| crystal | symmetry | case | functional | remark | result |
|---|---|---|---|---|---|
| ordered SnS0.5Te0.5 | #12 | constrained to the Pb2STe lattice | PBE | doubtful: the gap is so narrow that the bands may be crossed or inverted | calculated Eg^dir 0.099 eV |
| Hf2ScKO6 | #38 | - | HSE06 | - | calculated E_gap 5.3 eV |